DFT results

Formula, Space group, System, Functional, Result
Ca₆Mg₂N, Fm3̄m, "neutral Ca vacancy (V_{Ca}), supercell of 36 atoms", DFT (PBEsol), DOS within ~0.4 eV of E_F 0.838 states/eV per atom
Y2Ru3CoSi4, P-4m2, "neutral Co-on-Ru antisite (site 3 of 3), 30-atom cell", hybrid DFT (HSE06), DOS within ~0.4 eV of E_F 0.314 states/eV per atom
Ca3La5Se8, R-3m, "neutral Se vacancy (next to 3 Ca and 3 La), 32-atom cell", DFT (r2SCAN), DOS within ~0.4 eV of E_F 0.486 states/eV per atom
Y₂Au₂Zn₂Hg, C2/m, -, r2SCAN+SOC, DOS within ~0.4 eV of E_F 0.487 states/eV per atom
FeTeSe, P2/m, "Se-site Cl (Cl_{Se}), substituted fraction x = 1/8", DFT (PBEsol), DOS within ~0.4 eV of E_F 0.495 states/eV per atom
FePt₂Ni, P4mm, "Fe-site Zn (Zn_{Fe}), substituted fraction x = 1/8", DFT (PBEsol), DOS within ~0.4 eV of E_F 1.136 states/eV per atom; DOS spin polarization near E_F -25.66 %; cell spin magnetic moment 27.67 μB; largest on-site spin moment 2.876 μB
2H-niobium disulfide, -, "Nb-site Gd (Gd_{Nb}), substituted fraction x = 1/8", rVV10, DOS within ~0.4 eV of E_F 0.628 states/eV per atom; DOS spin polarization near E_F 2.39 %; largest on-site spin moment 6.917 μB
Sr₆IrRh, Amm2, "neutral Sr vacancy (V_{Sr}) (site 4 of 4), supercell of 24 atoms", DFT (r2SCAN), DOS within ~0.4 eV of E_F 0.563 states/eV per atom
Cu₃Sn, P6₃/mmc, "Sn-site Au (Au_{Sn}), dopant: Au, 25%", MS-B86bl, DOS within ~0.4 eV of E_F 0.290 states/eV per atom
Sc₃Ir₂Co, Cmmm, -, hybrid DFT (HSE06), DOS within ~0.4 eV of E_F 0.212 states/eV per atom; DOS spin polarization near E_F 17.09 %; largest on-site spin moment 1.515 μB
Hf3Zr3C2N4, P3m1, "neutral Zr vacancy (site 3 of 3), 36-atom cell", hybrid DFT (HSE06), DOS within ~0.4 eV of E_F 0.195 states/eV per atom
Cu2SiSe4, I-42m, "neutral Cu vacancy, 35-atom cell", DFT (PBEsol), DOS within ~0.4 eV of E_F 0.681 states/eV per atom